Calculated properties

Ca6CuN in C2/m, No. 12
functional: r2SCAN+rVV10
layer thickness d (between outermost atomic centres): 3.40 angstrom
centre-to-centre layer separation in the crystal: 5.69 angstrom
nearest atom-pair distance across the interlayer gap: 3.98 angstrom

WO(SO4)2 in P21/c, No. 14
functional: r2SCAN+rVV10
layer thickness d (between outermost atomic centres): 6.62 angstrom
centre-to-centre layer separation in the crystal: 6.14 angstrom
nearest atom-pair distance across the interlayer gap: 2.81 angstrom

CaSO4·2H2O in C2/c, No. 15
functional: r2SCAN+rVV10
layer thickness d (between outermost atomic centres): 6.69 angstrom
centre-to-centre layer separation in the crystal: 7.51 angstrom
nearest atom-pair distance across the interlayer gap: 1.83 angstrom

CuI in P-3m1, No. 164
functional: r2SCAN+rVV10
layer thickness d (between outermost atomic centres): 3.81 angstrom
relaxation strain of the exfoliated layer: 0.0 %
centre-to-centre layer separation in the crystal: 7.21 angstrom
nearest atom-pair distance across the interlayer gap: 4.14 angstrom

AgAsP2Se6 in R-3, No. 148
functional: r2SCAN+rVV10
layer thickness d (between outermost atomic centres): 3.50 angstrom
relaxation strain of the exfoliated layer: 0.0 %
centre-to-centre layer separation in the crystal: 6.76 angstrom
nearest atom-pair distance across the interlayer gap: 3.82 angstrom

Nb2MoTe6 in C2/m, No. 12
functional: r2SCAN+rVV10
layer thickness d (between outermost atomic centres): 3.99 angstrom
centre-to-centre layer separation in the crystal: 6.99 angstrom
nearest atom-pair distance across the interlayer gap: 3.78 angstrom

Al2Si2O5(OH)4 in Cc, No. 9
functional: r2SCAN+rVV10
layer thickness d (between outermost atomic centres): 5.26 angstrom
centre-to-centre layer separation in the crystal: 7.06 angstrom
nearest atom-pair distance across the interlayer gap: 1.95 angstrom

C4H3N3O4Zn in Pca21, No. 29
functional: r2SCAN+rVV10
layer thickness d (between outermost atomic centres): 7.20 angstrom
centre-to-centre layer separation in the crystal: 6.99 angstrom
nearest atom-pair distance across the interlayer gap: 2.45 angstrom

CeNCl in R-3m, No. 166
functional: r2SCAN+rVV10
layer thickness d (between outermost atomic centres): 6.47 angstrom
relaxation strain of the exfoliated layer: 0.0 %
centre-to-centre layer separation in the crystal: 9.36 angstrom
nearest atom-pair distance across the interlayer gap: 3.67 angstrom

Sb2S3 in P21/m, No. 11
functional: r2SCAN+rVV10
layer thickness d (between outermost atomic centres): 2.95 angstrom
centre-to-centre layer separation in the crystal: 5.54 angstrom
nearest atom-pair distance across the interlayer gap: 3.21 angstrom

SrTcBr6 in C2/m
functional: r2SCAN+rVV10
layer thickness d (between outermost atomic centres): 3.67 angstrom
centre-to-centre layer separation in the crystal: 5.54 angstrom
nearest atom-pair distance across the interlayer gap: 3.76 angstrom

Tl2TiTeO6 in R3
functional: r2SCAN+rVV10
layer thickness d (between outermost atomic centres): 5.23 angstrom
relaxation strain of the exfoliated layer: -0.4 %
centre-to-centre layer separation in the crystal: 7.01 angstrom
nearest atom-pair distance across the interlayer gap: 3.52 angstrom

Bi2ZnO4 in C2/m, No. 12
functional: r2SCAN+rVV10
layer thickness d (between outermost atomic centres): 3.56 angstrom
centre-to-centre layer separation in the crystal: 6.03 angstrom
nearest atom-pair distance across the interlayer gap: 2.89 angstrom

In2SiF6 in Fmmm, No. 69
functional: r2SCAN+rVV10
layer thickness d (between outermost atomic centres): 4.17 angstrom
centre-to-centre layer separation in the crystal: 6.64 angstrom
nearest atom-pair distance across the interlayer gap: 3.53 angstrom

LaHBrF in R-3m, No. 166
functional: r2SCAN+rVV10
layer thickness d (between outermost atomic centres): 7.64 angstrom
relaxation strain of the exfoliated layer: 0.0 %
centre-to-centre layer separation in the crystal: 10.74 angstrom
nearest atom-pair distance across the interlayer gap: 3.89 angstrom

CuP10 in P-1, No. 2
functional: r2SCAN+rVV10
layer thickness d (between outermost atomic centres): 7.68 angstrom
centre-to-centre layer separation in the crystal: 9.58 angstrom
nearest atom-pair distance across the interlayer gap: 3.16 angstrom

AgCd3Br8 in C2/m, No. 12
functional: r2SCAN+rVV10
layer thickness d (between outermost atomic centres): 3.16 angstrom
centre-to-centre layer separation in the crystal: 6.22 angstrom
nearest atom-pair distance across the interlayer gap: 3.81 angstrom

ZnIn2SeS3 in P2/m, No. 10
functional: r2SCAN+rVV10
layer thickness d (between outermost atomic centres): 9.56 angstrom
centre-to-centre layer separation in the crystal: 12.55 angstrom
nearest atom-pair distance across the interlayer gap: 3.77 angstrom

C8H7CdFO6 in P-1
functional: r2SCAN+rVV10
layer thickness d (between outermost atomic centres): 12.12 angstrom
centre-to-centre layer separation in the crystal: 10.25 angstrom
nearest atom-pair distance across the interlayer gap: 2.37 angstrom

SrRuGe in P4/nmm
functional: r2SCAN+rVV10
layer thickness d (between outermost atomic centres): 4.63 angstrom
relaxation strain of the exfoliated layer: -1.4 %
centre-to-centre layer separation in the crystal: 7.14 angstrom
nearest atom-pair distance across the interlayer gap: 3.72 angstrom

SrBr3 in Pmmn, No. 59
functional: r2SCAN+rVV10
layer thickness d (between outermost atomic centres): 6.79 angstrom
centre-to-centre layer separation in the crystal: 9.96 angstrom
nearest atom-pair distance across the interlayer gap: 3.93 angstrom

Co2MnO6 in P-1, No. 2
functional: r2SCAN+U+rVV10
layer thickness d (between outermost atomic centres): 1.91 angstrom
relaxation strain of the exfoliated layer: -0.2 %
centre-to-centre layer separation in the crystal: 4.39 angstrom
nearest atom-pair distance across the interlayer gap: 2.97 angstrom

TlCl in Cmcm
functional: r2SCAN+rVV10
layer thickness d (between outermost atomic centres): 3.46 angstrom
centre-to-centre layer separation in the crystal: 5.94 angstrom
nearest atom-pair distance across the interlayer gap: 3.56 angstrom

ordered NiTeBr0.5Cl0.5 in Pmm2, No. 25
functional: r2SCAN+rVV10
layer thickness d (between outermost atomic centres): 5.25 angstrom
centre-to-centre layer separation in the crystal: 7.17 angstrom
nearest atom-pair distance across the interlayer gap: 3.68 angstrom

C6H4BrHgNO2 in C2/c, No. 15
functional: r2SCAN+rVV10
layer thickness d (between outermost atomic centres): 10.73 angstrom
centre-to-centre layer separation in the crystal: 7.27 angstrom
nearest atom-pair distance across the interlayer gap: 2.79 angstrom

Bi2OS2 in P4/nmm, No. 129
functional: r2SCAN+rVV10
layer thickness d (between outermost atomic centres): 10.90 angstrom
relaxation strain of the exfoliated layer: -0.3 %
centre-to-centre layer separation in the crystal: 13.91 angstrom
nearest atom-pair distance across the interlayer gap: 3.35 angstrom

Ca6PN in C2/m
functional: r2SCAN+rVV10
layer thickness d (between outermost atomic centres): 3.44 angstrom
centre-to-centre layer separation in the crystal: 5.90 angstrom
nearest atom-pair distance across the interlayer gap: 4.03 angstrom

C4H6DyFO6 in C2/m, No. 12
functional: r2SCAN+rVV10
layer thickness d (between outermost atomic centres): 8.49 angstrom
centre-to-centre layer separation in the crystal: 7.69 angstrom
nearest atom-pair distance across the interlayer gap: 1.89 angstrom

BaRh in R-3m, No. 166
functional: r2SCAN+rVV10
layer thickness d (between outermost atomic centres): 3.93 angstrom
relaxation strain of the exfoliated layer: 1.1 %
centre-to-centre layer separation in the crystal: 8.46 angstrom
nearest atom-pair distance across the interlayer gap: 5.00 angstrom

Pb5Bi2Se2S6 in P-3m1, No. 164
functional: r2SCAN+rVV10
layer thickness d (between outermost atomic centres): 24.01 angstrom
relaxation strain of the exfoliated layer: 0.0 %
centre-to-centre layer separation in the crystal: 26.80 angstrom
nearest atom-pair distance across the interlayer gap: 3.69 angstrom

RhTeBr in P3m1, No. 156
functional: r2SCAN+rVV10
layer thickness d (between outermost atomic centres): 2.95 angstrom
relaxation strain of the exfoliated layer: -0.2 %
centre-to-centre layer separation in the crystal: 6.24 angstrom
nearest atom-pair distance across the interlayer gap: 3.93 angstrom

MnTiSe3 in P21/m, No. 11
functional: r2SCAN+rVV10
layer thickness d (between outermost atomic centres): 6.31 angstrom
relaxation strain of the exfoliated layer: 0.0 %
centre-to-centre layer separation in the crystal: 9.22 angstrom
nearest atom-pair distance across the interlayer gap: 3.63 angstrom